Compound & System & Method & Remark & Co 2p3/2 core-level shift with respect to the substrate line [eV] \\
\hline
bare CoSi2(111), ending in a Si-Co-Si trilayer & surface Co atom (bonded to 7 Si, and to Se of the adsorbate; 0.5 Å below the adsorbate-free surface's top heavy atom) beside reacted H2Se (split into HSe (on Co and Si) and H (on Co)), coverage 0.91 per nm² & PBEsol ΔSCF on r2SCAN+rVV10 geometries & its lab check passed, but had no case like this; other products may be lower & -0.19 \\